Calculated properties

NaFe3V3O12 (P1) by r2SCAN+U => mean Bader basin volume (Na) 9.1 Å³, mean Bader basin volume (Fe) 8.7 Å³, mean Bader basin volume (V) 7.5 Å³, mean Bader basin volume (O) 15.5 Å³